We ran GGA-PBEsol on zinc-blende ZnTe (+2% uniaxial strain parallel to [111]) and found that its theoretical E_gap is 1.15 eV. Experiment gives unstrained ZnTe (zincblende, F-43m) a band gap of 2.3 eV.
We ran GGA-PBE on rutile tin dioxide [#136] and found that its conduction-band effective mass is 0.16 m_0. In experiments on SnO2 (P42/mnm), the electron mass is 0.3 m_e (density-of-states).
When L12 scandium trialuminide is calculated with LAK, the near-Fermi-level density of states (DOS, window half-width ≈ 0.2 eV) is 0.281 states/eV per atom and the ⟨vF⟩ is 8.542 10⁵ m/s.
When cubic NiCu3 intermetallic [#221] is calculated with GGA-PBEsol, the ρ_calc is 9.414 g/cm3, the average distance from each atom to its closest neighbor is 2.496 Å, the lattice parameter along the a axis is 3.530 Å and the ⟨d⟩ from the Ni site to its 12 NNs is 2.496 Å.